DFT results

tetragonal ordered RbSn₀.₅Ge₀.₅Br₃ (P4/mmm, no. 123) by PBEsol → formation energy -1.24 eV atom⁻¹
tetragonal AlGaNAs (I4̄m2, no. 119) by PBE → formation energy -0.33 eV atom⁻¹
rhombohedral Cr₃GeN (R3̄m, no. 166) by PBE → formation energy -0.23 eV atom⁻¹
TaNb5P6 (Pmm2) by TPSS (remark: doubtful: it includes the strain energy of another functional's geometry) → formation energy -1.01 eV atom⁻¹